Computed values

ZnCdCaO3 in P3m1, no. 156, -4.5% (0001) biaxial strain
functional: SevenNet-l3i5 (machine-learned potential)
energy difference ΔE with respect to the unstrained lattice: 25.01 meV/atom
mean biaxial stress (tension positive): -5.966 GPa

NbW6 in Fmmm, -2% uniaxial strain along [100]
functional: GGA-PBEsol
energy difference ΔE with respect to the unstrained lattice: 8.793 meV/atom
uniaxial normal stress (compression negative): -8.826 GPa

GaAlP2 in Pmn21, +1.5% biaxial strain in the (001) plane
functional: PET-OMAD-S+D3(BJ) (machine-learned potential)
energy difference ΔE with respect to the unstrained lattice: 3.235 meV/atom
mean biaxial stress (tension positive): 1.732 GPa

CrB-type yttrium monosilicide, +1.2% (100) biaxial strain
functional: MACE-MPA-0 (machine-learned potential)
energy difference ΔE with respect to the unstrained lattice: 3.012 meV/atom
mean biaxial stress (tension positive): 1.826 GPa

sinoite (disilicon dinitride oxide), +1% (100) biaxial strain
functional: CHGNet 0.3.0 (machine-learned potential)
energy difference ΔE with respect to the unstrained lattice: 2.013 meV/atom
mean biaxial stress (tension positive): 2.759 GPa

WTaCN in Pmm2, no. 25, -2% (001) biaxial strain
functional: MACE-MPA-0 (machine-learned potential)
energy difference ΔE with respect to the unstrained lattice: 17.83 meV/atom
mean biaxial stress (tension positive): -13.83 GPa

SnCSi6 in P-42m, -1.5% biaxial strain in the (001) plane
functional: GFN1-xTB (tight binding)
energy difference ΔE with respect to the unstrained lattice: 3.691 meV/atom
mean biaxial stress (tension positive): -2.007 GPa

IrPbPAs in P3m1, no. 156, +2% biaxial (0001) strain at constant perpendicular cell length
functional: PET-OMat-S (machine-learned potential)
energy difference ΔE with respect to the unstrained lattice: 5.071 meV/atom
mean biaxial stress (tension positive): 1.628 GPa

rock-salt NaF in Fm-3m, +2% biaxial strain in the (001) plane
functional: GGA-PBE
energy difference ΔE with respect to the unstrained lattice: 2.990 meV/atom
mean biaxial stress (tension positive): 1.777 GPa

SnZnCu2O4 in P-3m1, no. 164, -1% (0001) biaxial strain
functional: SevenNet-0 (machine-learned potential)
energy difference ΔE with respect to the unstrained lattice: 1.048 meV/atom
mean biaxial stress (tension positive): -1.226 GPa

ordered In0.5Al0.5P in P3m1, no. 156, -2% (11-20) biaxial strain
functional: GFN1-xTB (tight binding)
energy difference ΔE with respect to the unstrained lattice: 7.159 meV/atom
mean biaxial stress (tension positive): -2.409 GPa

cubic dirubidium sulfide, -2% (001) biaxial strain
functional: r²SCAN
energy difference ΔE with respect to the unstrained lattice: 3.345 meV/atom
mean biaxial stress (tension positive): -0.676 GPa